formula & symmetry & case & method & remark & result \\
\hline
reaction Pt(acac)2(g) + 2 BH3(g) → Pt(s) + 2 BH2OC(CH3)(CHC(CH3)(O))(g) + H2(g) & - & acac: acetylacetonate & r2SCAN+rVV10//rev-vdW-DF2 & this method missed its lab check, putting depositions too far uphill & electronic reaction energy -5.23 eV; reaction free energy with each gas at 1 bar (200 °C) -5.08 eV; reaction free energy with each gas at 1 bar (300 °C) -5.06 eV; reaction free energy with each gas at 1 bar (400 °C) -5.04 eV \\
non-crystalline Ni$_{54}$Al$_{36}$C$_{10}$ & - & quenched from the melt & r2SCAN on PBEsol geometries & some light atoms bonded to each other; not fully relaxed; a learned potential made the glass & rough share of the projected density of states at the Fermi level (on Ni) 90 %; rough share of the projected density of states at the Fermi level (on Al) 6 %; rough share of the projected density of states at the Fermi level (on C) 4 % \\
α-quartz SiO2 & P3221 & interstitial Ir, charge 0, spin 1/2, about C1 symmetry, nucleus: O with 2 Si at 1.63 to 2.03 Å and 1 Ir at 1.97 Å, 1.97 Å from the atom with the most spin & r2SCAN on HSE06 geometries & in a test radical the isotropic part was over 25% off the all-electron value & isotropic ¹⁷O hyperfine coupling a -8.30 MHz; axial ¹⁷O hyperfine coupling b (A∥ = a + 2b) -7.83 MHz \\
the gas-phase ion-pair formation e⁻ + PMe2(OiPr) → PMe(OiPr)⁺ + CH3⁻ + e⁻ & - & - & B2GP-PLYP-D3(BJ)//ωB97X-D3(BJ) & not checked against measurements & thermochemical threshold energy at 0 K 9.84 eV \\
CdTe (F-43m) with Sb on 3.12% of the Te sites (4.5×10²⁰ cm⁻³) & - & periodic array of neutral dopants, at the undoped r2SCAN+rVV10 lattice, no spin-orbit coupling & HSE06 on r2SCAN geometries & this method missed its lab check & rise of the absorption edge (undoped host with as many holes in rigid bands) 0.262 eV; optical effective mass (undoped host with as many holes in rigid bands) 0.593 m_e; unscreened plasma energy (undoped host with as many holes in rigid bands) 1.02 eV \\
N$_{5}$Ta$_{4}$ & I4/m & substitutional zinc impurity at the tantalum site & optB86b-vdW on r2SCAN geometries & not checked against measurements & solution energy (against bulk Zn and bulk Ta) 3.09 eV \\
Zn_W substitutional defect in amorphous Ru$_{46}$W$_{28}$N$_{26}$ & - & mean of the per-site values & r2SCAN meta-GGA & a learned potential made the glass & Bader charge of Zn 0.62 e; Bader volume of Zn 11.2 Å³; magnetic moment of Zn 0 μB; distance from Zn to its nearest atom 2.09 Å \\
a-In–Ga–Zn–O with cation ratio In:Ga:Zn = 1:1:2 & - & In atom (bonded to 6 O; 3.28 Å from the defect) at interstitial H (charge +1; as a hydroxyl; nearest metals Zn at 2.4 Å, In at 2.6 Å, In at 2.7 Å, Zn at 2.9 Å and Zn at 3.0 Å) & r2SCAN meta-GGA & such values missed their lab check, which had only other elements; a learned potential made the glass & quadrupole coupling C_Q of ¹¹⁵In -165 MHz; field-gradient asymmetry η 0.82 \\
bare β-Si3N4(0001) & - & etch step F2(g) → 2 F (each on 1 Si) (F2 breaking its F-F bond), 1.50 nm² cell & r2SCAN+rVV10 & the surface is metastable, as it has a lower form & zero-point correction to the reaction energy (from the separated reactants to the product) 0.07 eV \\
cubic O$_{3}$Y$_{2}$ & Ia$\bar{3}$ & substitutional calcium impurity at the yttrium site adjacent to hydrogen at an interstitial site, charge 0, on the Y site with 6 O at 2.28 Å, atom: Y with 6 O at 2.23 to 2.34 Å and 1 H at 2.36 Å, 2.4 Å from the defect & r2SCAN ΔSCF & such values missed their lab check, which had only other elements & core-level Y 3d binding-energy shift (relative to the same site in the perfect crystal) 0.08 eV; core-level Y 3d binding-energy shift (relative to the mean over Y's sites in the perfect crystal) 0.05 eV; initial-state part of the Y 3d shift (relative to the same site in the perfect crystal) 0.08 eV; final-state (screening) part of the Y 3d shift (relative to the same site in the perfect crystal) 0.00 eV \\
Mo(N(CH$_{3}$)$_{2}$)4(ads) → Mo(CH$_{3}$NCH$_{2}$)(N(CH$_{3}$)$_{2}$)3(ads) + H(ads) on the Mo(110) surface precovered with 9.1 NH per nm² & - & 1.75 nm² of surface per periodic cell & optB88-vdW//rev-vdW-DF2 & the same calculation in rev-vdW-DF2 missed its lab check on clean surfaces' barriers; the layer has a lower arrangement that the search missed; the layer rearranges into a higher form than its reference, and a lower one may exist & energy of the transition state relative to the gas-phase reactant -0.72 eV; energy of the transition state less that on the clean surface, both relative to the gas 2.81 eV \\
non-crystalline In-Zn oxide of metal composition In:Zn = 2:1 & - & O atom (bonded to 4 In; 2.57 Å from the defect) at an O vacancy holding two H (charge 0; as two H on metals; the missing O was bonded to 4 In; nearest metals In at 1.9 Å, In at 2.1 Å, In at 2.4 Å, In at 2.6 Å and In at 3.4 Å) & r2SCAN meta-GGA & not checked against measurements; a learned potential made the glass; with the core hole its sign may differ & initial-state O 1s binding-energy shift (relative to its element's mean in the defect-free film) -0.20 eV; initial-state O 1s binding-energy shift (relative to the same atom without the defect) 0.28 eV \\
interstitial O in amorphous Ga2O3 & - & at a site where it rests at charge 0 as a peroxide ion, with O bonded to Ga at 1.97 Å, Ga at 1.98 Å, and O bonded to Ga at 1.94 Å, Ga at 1.95 Å & DD-PBE0 & a learned potential made the glass; not checked against measurements, and a related check on crystals missed; a single hole may be bound too weakly; one site in one model; includes a lasting rearrangement of the glass & transition level below conduction band (-1/-2) 2.59 eV; transition level above valence band (-1/-2) 2.29 eV \\
gaseous AlCl & - & name: aluminium monochloride & G0W0@ωB97X-D3(BJ)//ωB97X-D3(BJ) & not checked against measurements & binding energy of occupied level 2 (counted from the highest, with levels of like energy grouped) 12.0 eV; binding energy of occupied level 3 (counted from the highest, with levels of like energy grouped) 14.1 eV; binding energy of occupied level 4 (counted from the highest, with levels of like energy grouped) 24.6 eV \\
H$_{2}$* → 2 H* on the (111) facet of NiSi$_{2}$, Si-terminated and precovered with 15.6 Si per nm² & - & 1.15 nm² of surface per periodic cell & harmonic transition-state theory on RPBE//rev-vdW-DF2 & - & log10 of the forward rate constant in s⁻¹ (200 °C) -2.0; log10 of the forward rate constant in s⁻¹ (300 °C) -0.2; log10 of the forward rate constant in s⁻¹ (400 °C) 1.2; log10 of the backward rate constant in s⁻¹ (300 °C, per site at unit coverages) 2.8; log10 of the reaction probability per collision from the gas (300 °C) -11.6 \\
amorphous Al2O3 on amorphous InGa3Zn2O8 & - & O atom (bonded to 2 Al at 1.76 to 1.78 Å and 1 Ga at 1.85 Å; 2.0 Å from the defect's centre; 0.5 Å into the amorphous Al2O3 from the interface) at an O vacancy (charge +2; 1.9 Å into the amorphous Al2O3 from the interface) in a stack & HSE06 hybrid DFT & one small model of the interface & intrinsic-atomic-orbital (IAO) charge of O (ground state) -0.87 e \\
the aqueous cleavage of the Sb-O bond of Sb(OH)2-OSb(OH)2 (a cluster model of the native oxide of a III-V compound of Sb) by acid hydrolysis with H3O⁺ & - & 3 further explicit waters, etchant at 1 mol/L, associative path & ωB97M-V/C-PCM//B3LYP-D4 & this method missed its lab check; probably too high, as the hydronium must stay beside the bond & Gibbs energy of the reactant complex relative to the separated reactants (25 °C) 42.0 kJ/mol \\
non-crystalline Ga-Zn oxide of metal composition Ga:Zn = 2:1 & - & Zn atom (bonded to 4 O; 3.88 Å from the defect) at an O vacancy holding one H (charge -1; as H on metal; the missing O was bonded to 3 Ga; nearest metals Ga at 1.2 Å, Ga at 1.8 Å, Ga at 2.8 Å, Ga at 2.9 Å and Zn at 3.5 Å) & r2SCAN meta-GGA & not checked against measurements; a learned potential made the glass; metals trap two of the electrons; without the cell's charged background, about 0.2 eV higher per unit of positive charge; with the core hole its sign may differ & initial-state Zn 1s binding-energy shift (relative to its element's mean in the defect-free film) -0.19 eV; initial-state Zn 1s binding-energy shift (relative to the same atom without the defect) -0.02 eV \\
bare monoclinic-phase ZrO$_{2}$ ($\bar{1}$11) substrate & - & surface O atom (bonded to 2 Zr, and to Si of the adsorbate; 0.2 Å above the adsorbate-free surface's top heavy atom) beside reacted SiH3Cl (split into SiH3 (on O) and Cl (on Zr)), coverage 0.75 × 10¹⁴ cm⁻² & r2SCAN+rVV10 & other products may be lower & shortest bond length O-Zr 2.21 Å; longest bond length O-Zr 2.27 Å; bond length O-Si (to the adsorbate) 1.65 Å \\
single Mg atom adsorbed on the pristine β-Mo$_{2}$N(001) surface & - & - & RPBE & the same calculation in r2SCAN+rVV10 missed its lab check on barriers & hopping diffusion barrier in the easiest direction 0.319 eV \\
monoclinic HfO2 & P21/c & Ca on Hf's site next to N on O's site, charge +3, at a 3-fold site of O, C1 symmetry & RPBE at r2SCAN's lattice & the structure may be metastable in r2SCAN & mean distance from N to 2 O neighbours (for the defect's N, 96-site cell, one k-point) 1.413 Å \\
initially bare NbN(100), after replacing 5.2 N per nm² by 3 Cl each & - & simulation cell with a 0.78 nm² cross-section parallel to the surface & r2SCAN+rVV10 & a rebuilt layer, which a real surface needn't reach; the slab may be too thin & mean Bader charge before the modification (lifted surface Nb bonded to 4 Cl of the added atoms) 1.81 e; mean Bader charge after the modification (lifted surface Nb bonded to 4 Cl of the added atoms) 1.53 e; mean length of the intact back bonds to N before the modification (lifted surface Nb bonded to 4 Cl of the added atoms) 2.210 Å; mean length of the intact back bonds to N after the modification (lifted surface Nb bonded to 4 Cl of the added atoms) 2.072 Å \\
F occupying an interstitial site under the Si-terminated (10$\bar{1}$1) surface of hex-MoSi$_{2}$ & - & F: 1.4 at./nm², strongest-binding site 2.15–4.3 Å deep & r2SCAN+rVV10 on rescaled rev-vdW-DF2 geometries & the same calculation in rev-vdW-DF2 missed its lab check on pure metals; metastable, as a structure with a displaced host atom lies lower & absorption energy (F taken from gaseous HF minus ½ H2, negative if exothermic) 3.56 eV; energy relative to F on the surface 4.90 eV \\
the gas-phase dissociative ionization e⁻ + SeMe(NiPr2) → Se(NiPr2)⁺ + CH3 + 2 e⁻ & - & - & r2SCAN-D4//ωB97X-D3(BJ) & not checked against measurements & thermochemical threshold energy at 0 K 9.16 eV \\
Si-O bond breaking in SiH(CH$_{3}$)$_{2}$-OSiH$_{3}$ by water attack aided by H$_{3}$PO$_{4}$ in water, as a cluster model of a silylated oxide or low-k film & - & associative pathway, 3 additional explicit waters, etchant concentration 1 mol/L & ωB97M-V/SMD//B3LYP-D4 & this method missed its lab check & gas-phase electronic part of the Gibbs energy barrier at 25 °C 37.6 kJ/mol; continuum solvation part of the Gibbs energy barrier at 25 °C -0.6 kJ/mol; zero-point part of the Gibbs energy barrier at 25 °C 1.9 kJ/mol; thermal enthalpy part of the Gibbs energy barrier at 25 °C -0.2 kJ/mol; entropic (-TΔS) part of the Gibbs energy barrier at 25 °C 55.7 kJ/mol \\
the gas-phase abstraction Ir(MeCp)(chd) + Cl → Ir(cyclo[CH2CHCHCHCHCH])(MeCp) + HCl & - & chd: 1,3-cyclohexadiene & PBE0-D3(BJ)//ωB97X-D3(BJ) & the same calculation in ωB97M-V missed its lab check on transition metals' reaction enthalpies & reaction enthalpy at 298 K -61.9 kJ/mol \\
4H-CSi & - & substitutional boron impurity at the carbon site adjacent to a substitutional scandium impurity at the silicon site, 4H polytype, charge -1, spin 1/2, on the hexagonal site of C and the quasi-cubic site of Si, about Cs symmetry, nucleus: Si with 3 C at 1.88 to 1.89 Å and 1 B at 1.90 Å, 1.9 Å from the atom with the most spin, mean of 2 alike & r2SCAN on HSE06 geometries & the isotropic part lacks core polarization & isotropic ²⁹Si hyperfine coupling a 29.0 MHz; axial ²⁹Si hyperfine coupling b (A∥ = a + 2b) 0.87 MHz \\
Al$_{3}$Ni$_{2}$ & P$\bar{3}$m1 & freestanding 1.11-nm-thick (10$\bar{1}$0)-oriented thin film, 10-layer slab, Al-terminated on both sides & r2SCAN meta-GGA & not checked against measurements & excess energy over the bulk crystal (0 K, surplus atoms referred to Al metal) 0.242 eV/atom; excess energy per nominal surface area (0 K, surplus atoms referred to Al metal) 1.59 J/m² \\
interstitial Sr atom in porous organosilicate glass (SiCOH) with two methyls per three Si atoms & - & total charge +2, E$_{F}$ halfway between the band edges, sample mean over cells with the metal at each cell's lowest-energy site & PBEsol on r2SCAN geometries & not checked against measurements; the glass is a bond-switching model & solution energy (against bulk Sr) -1.01 eV; solution energy (against a free Sr atom) -2.82 eV \\
the aqueous equilibrium [Ru(C2H3O2)2(H2O)4]⁺ ⇌ [Ru(C2H3O2)2(OH)(H2O)3] + H⁺ & - & ligand, in any protonation state: acetate & r2SCAN-D4/SMD//B3LYP-D4 with no outer waters and a literature proton hydration energy & the same calculation in ωB97M-V/SMD missed its lab check; the method's mean absolute error on like measurements is 4.0 log units & pKa at 25 °C -0.2 \\
H loss from Si$_{2}$H$_{6}$* to give SiH$_{3}$SiH$_{2}$* and H* on the Si-terminated (112) facet of tetragonal-phase WSi$_{2}$ already carrying 12.9 O adatoms per nm² & - & 1.24 nm² of surface per periodic cell & optB88-vdW//rev-vdW-DF2 & the same calculation in rev-vdW-DF2 missed its lab check on clean surfaces' barriers; the surface itself rearranges; may include a further rebuilding of the surface; it binds differently on the clean surface & energy of the transition state less that on the clean surface, both relative to the gas 0.74 eV \\
first transition state in the aqueous cleavage of the Sn-O bond of Sn(CH3)(OH)2-OSn(OH)2CH3 (a cluster model of a tin-oxo resist) by two HF & - & 3 further explicit waters, etchant at 1 mol/L, its parts already together, a path on which the metal first binds the new group; at this point: Sn-F forms and H transfer & B3LYP-D4/C-PCM & - & Sn-O distance (bond to the leaving group) 2.132 Å; magnitude of the imaginary frequency 41 cm-1; Sn-F distance (forming bond) 2.740 Å; angle between the forming bond and the bond to the leaving group 81 degrees \\